[PBEsol + Boltzmann transport] orthorhombic LuCu2 [Imma] (remark: the same calculation in r2SCAN missed its lab check): electron-phonon resistivity at 295 K along [100] = 12.2 micro-ohm cm, phonon-limited electrical resistivity along b at 295 K = 19.1 micro-ohm cm, electrical resistivity due to phonon scattering at 295 K, current along c = 24.3 micro-ohm cm, direction-averaged phonon-limited resistivity at 295 K = 17.1 micro-ohm cm